First-principles data

[binary-encounter-Bethe (BEB) theory on G0W0 levels//ωB97X-D3(BJ)] gaseous V(iPr)Cl3, name: trichloro(isopropyl)vanadium (remark: not checked against measurements): total ionisation cross section σ_ion for 70 eV electrons = 22.4 Å², total ionisation cross section σ_ion for 100 eV electrons = 21.8 Å², total ionisation cross section σ_ion for 200 eV electrons = 17.2 Å², total ionisation cross section σ_ion for 500 eV electrons = 10.0 Å², total ionisation cross section σ_ion for 1000 eV electrons = 6.07 Å²
[binary-encounter-Bethe (BEB) theory on G0W0 levels//ωB97X-D3(BJ)] gaseous P(OEt), name: ethoxophosphorus (remark: not checked against measurements): total ionisation cross section σ_ion for 70 eV electrons = 11.1 Å², total ionisation cross section σ_ion for 100 eV electrons = 10.7 Å², total ionisation cross section σ_ion for 200 eV electrons = 8.45 Å², total ionisation cross section σ_ion for 500 eV electrons = 4.94 Å², total ionisation cross section σ_ion for 1000 eV electrons = 2.99 Å²
[binary-encounter-Bethe (BEB) theory on G0W0 levels//ωB97X-D3(BJ)] gaseous SnBrI, name: bromoiodotin (remark: not checked against measurements): total ionisation cross section σ_ion for 70 eV electrons = 14.3 Å², total ionisation cross section σ_ion for 100 eV electrons = 13.0 Å², total ionisation cross section σ_ion for 200 eV electrons = 9.26 Å², total ionisation cross section σ_ion for 500 eV electrons = 5.01 Å², total ionisation cross section σ_ion for 1000 eV electrons = 2.93 Å²
[binary-encounter-Bethe (BEB) theory on G0W0 levels//ωB97X-D3(BJ)] gaseous SiI3, name: triiodosilyl radical (remark: not checked against measurements): total ionisation cross section σ_ion for 70 eV electrons = 19.7 Å², total ionisation cross section σ_ion for 100 eV electrons = 17.8 Å², total ionisation cross section σ_ion for 200 eV electrons = 12.7 Å², total ionisation cross section σ_ion for 500 eV electrons = 6.86 Å², total ionisation cross section σ_ion for 1000 eV electrons = 4.02 Å²
[binary-encounter-Bethe (BEB) theory on G0W0 levels//ωB97X-D3(BJ)] gaseous CuH, name: copper monohydride (remark: not checked against measurements): total ionisation cross section σ_ion for 70 eV electrons = 4.26 Å², total ionisation cross section σ_ion for 100 eV electrons = 4.49 Å², total ionisation cross section σ_ion for 200 eV electrons = 4.30 Å², total ionisation cross section σ_ion for 500 eV electrons = 3.12 Å², total ionisation cross section σ_ion for 1000 eV electrons = 2.10 Å²
[binary-encounter-Bethe (BEB) theory on G0W0 levels//ωB97X-D3(BJ)] gaseous Ge(allyl)Me3, name: (allyl)trimethylgermane (remark: not checked against measurements): total ionisation cross section σ_ion for 70 eV electrons = 21.8 Å², total ionisation cross section σ_ion for 100 eV electrons = 20.8 Å², total ionisation cross section σ_ion for 200 eV electrons = 16.1 Å², total ionisation cross section σ_ion for 500 eV electrons = 9.22 Å², total ionisation cross section σ_ion for 1000 eV electrons = 5.53 Å²
[binary-encounter-Bethe (BEB) theory on G0W0 levels//ωB97X-D3(BJ)] gaseous NiBr, name: nickel monobromide (remark: not checked against measurements): total ionisation cross section σ_ion for 70 eV electrons = 7.66 Å², total ionisation cross section σ_ion for 100 eV electrons = 7.79 Å², total ionisation cross section σ_ion for 200 eV electrons = 6.87 Å², total ionisation cross section σ_ion for 500 eV electrons = 4.54 Å², total ionisation cross section σ_ion for 1000 eV electrons = 2.91 Å²
[binary-encounter-Bethe (BEB) theory on G0W0 levels//ωB97X-D3(BJ)] gaseous ScH2(NH2), name: amidodihydridoscandium (remark: not checked against measurements): total ionisation cross section σ_ion for 70 eV electrons = 8.08 Å², total ionisation cross section σ_ion for 100 eV electrons = 7.72 Å², total ionisation cross section σ_ion for 200 eV electrons = 6.03 Å², total ionisation cross section σ_ion for 500 eV electrons = 3.52 Å², total ionisation cross section σ_ion for 1000 eV electrons = 2.13 Å²